{"formula": "La₃CdAlS₇", "sg": "P6₃", "xc": "r2SCAN meta-GGA", "calculated density [g cm⁻³]": 4.59, "atomisation energy per atom [eV atom⁻¹]": 5.08}